face-centered cubic Tc
functional: DFT-PBEsol
electronic DOS in a window of about ±0.2 eV centered on the Fermi energy: 1.084 states/eV per atom
Fermi velocity averaged over the Fermi surface: 6.977 10⁵ m/s
C11: 474.5 GPa
C12: 252.1 GPa
Hill-averaged Poisson ratio: 0.303
polycrystalline longitudinal sound velocity: 6.724 km s⁻¹
expt.: Tc (hcp, P63/mmc): Poisson's ratio 0.309 (polycrystal, 298 K), longitudinal speed of sound 6220 m/s (polycrystal, 298 K)

ZnSe (Fm-3m)
functional: TPSS
remark: doubtful
electronic DOS in a window of about ±0.2 eV centered on the Fermi energy: 0.233 states/eV per atom

δ-Al3Ni2 (P-3m1), at 2 GPa
functional: DFT (LDA)
electronic DOS in a window of about ±0.2 eV centered on the Fermi energy: 0.250 states/eV per atom

YRu2Si2 (I4/mmm)
functional: DFT-PBEsol
electronic DOS in a window of about ±0.2 eV centered on the Fermi energy: 0.521 states/eV per atom
Hill-averaged shear modulus G_H: 83.02 GPa
E_VRH: 213.1 GPa
C11: 274.9 GPa
C12: 120.1 GPa
C13: 111.8 GPa

LiRuGa2 (Fm-3m)
functional: revTPSS
electronic DOS in a window of about ±0.2 eV centered on the Fermi energy: 0.414 states/eV per atom
Fermi velocity averaged over the Fermi surface: 7.126 10⁵ m/s

Ti2AlC MAX phase (P63/mmc), -1% biaxial strain in the (0001) plane
functional: vdW-DF
electronic DOS in a window of about ±0.2 eV centered on the Fermi energy: 0.351 states/eV per atom

TaP (P63/mmc)
functional: DFT-PBEsol
electronic DOS in a window of about ±0.2 eV centered on the Fermi energy: 0.451 states/eV per atom

NbTiMo2 (Fm-3m)
functional: DFT-PBE
electronic DOS in a window of about ±0.2 eV centered on the Fermi energy: 1.124 states/eV per atom
Fermi velocity averaged over the Fermi surface: 5.024 10⁵ m/s

Ru2CuAl (Pmm2)
functional: DFT-PBEsol
electronic DOS in a window of about ±0.2 eV centered on the Fermi energy: 0.927 states/eV per atom
Fermi velocity averaged over the Fermi surface: 2.830 10⁵ m/s
Hill-averaged shear modulus G_H: 80.06 GPa
E_VRH: 215.1 GPa
intraband plasma frequency ω_p (isotropic average): 4.884 eV
mean ρ_0 × λ over crystal directions: 8.329 10⁻¹⁶ Ω m²

AlB2-type TiB2 (P6/mmm), -1% biaxial strain in the (0001) plane
functional: WC
electronic DOS in a window of about ±0.2 eV centered on the Fermi energy: 0.129 states/eV per atom

PdCuSn2 (P-3m1)
functional: DFT-PBEsol
electronic DOS in a window of about ±0.2 eV centered on the Fermi energy: 0.326 states/eV per atom
Fermi velocity averaged over the Fermi surface: 10.25 10⁵ m/s
Hill-averaged shear modulus G_H: 35.07 GPa
E_VRH: 94.81 GPa
C11: 134.1 GPa
C12: 98.73 GPa

alpha-Tl
functional: DFT (LDA)
electronic DOS in a window of about ±0.2 eV centered on the Fermi energy: 0.425 states/eV per atom
Fermi velocity averaged over the Fermi surface: 11.26 10⁵ m/s

WNbCSi (Pmm2)
functional: revTPSS
electronic DOS in a window of about ±0.2 eV centered on the Fermi energy: 0.443 states/eV per atom
Fermi velocity averaged over the Fermi surface: 4.013 10⁵ m/s

Nb2CP MAX phase
functional: DFT-PBEsol
electronic DOS in a window of about ±0.2 eV centered on the Fermi energy: 0.320 states/eV per atom

WGeC2 (R3m)
functional: PBEsol+SOC
electronic DOS in a window of about ±0.2 eV centered on the Fermi energy: 0.334 states/eV per atom
Fermi velocity averaged over the Fermi surface: 3.858 10⁵ m/s

B2 RhY
functional: DFT-PBE
remark: doubtful
electronic DOS in a window of about ±0.2 eV centered on the Fermi energy: 0.407 states/eV per atom
Fermi velocity averaged over the Fermi surface: 3.820 10⁵ m/s

TaSi2 (P6222), on the lattice of CrSi2
functional: DFT (LDA)
electronic DOS in a window of about ±0.2 eV centered on the Fermi energy: 0.348 states/eV per atom

NbC (P-6m2), on the lattice of MoC
functional: DFT-r2SCAN
electronic DOS in a window of about ±0.2 eV centered on the Fermi energy: 0.648 states/eV per atom
Fermi velocity averaged over the Fermi surface: 4.433 10⁵ m/s
intraband plasma frequency ω_p (isotropic average): 6.086 eV
intraband plasma energy for polarisation parallel to the basal plane: 6.104 eV
c-axis Drude plasma frequency: 6.051 eV
mean ρ_0 × λ over crystal directions: 6.697 10⁻¹⁶ Ω m²

L12 Ag3Au (Pm-3m)
functional: DFT-r2SCAN
remark: doubtful
electronic DOS in a window of about ±0.2 eV centered on the Fermi energy: 0.293 states/eV per atom
Fermi velocity averaged over the Fermi surface: 10.95 10⁵ m/s

NbZr2CN2 (P3m1)
functional: LDA (VWN)
electronic DOS in a window of about ±0.2 eV centered on the Fermi energy: 0.312 states/eV per atom

HfNbB2 (R-3m)
functional: DFT-PBEsol
electronic DOS in a window of about ±0.2 eV centered on the Fermi energy: 0.371 states/eV per atom
Fermi velocity averaged over the Fermi surface: 6.461 10⁵ m/s
Hill-averaged shear modulus G_H: 125.6 GPa
E_VRH: 314.7 GPa
C11: 366.1 GPa
C12: 118.1 GPa

TiNbAlC (P-6m2)
functional: DFT-PBEsol
electronic DOS in a window of about ±0.2 eV centered on the Fermi energy: 0.348 states/eV per atom
Hill-averaged shear modulus G_H: 120.6 GPa
E_VRH: 292.4 GPa
C11: 332.1 GPa
C12: 94.28 GPa
C13: 95.60 GPa

D022 TaNi3 (I4/mmm)
functional: DFT-PBEsol
electronic DOS in a window of about ±0.2 eV centered on the Fermi energy: 0.370 states/eV per atom
Fermi velocity averaged over the Fermi surface: 4.415 10⁵ m/s
Hill-averaged shear modulus G_H: 103.9 GPa
E_VRH: 273.1 GPa
C11: 333.2 GPa
C12: 218.6 GPa

TaW2CN2 (P-6m2), on the lattice of TaNb2CN2
functional: DFT (LDA)
electronic DOS in a window of about ±0.2 eV centered on the Fermi energy: 0.320 states/eV per atom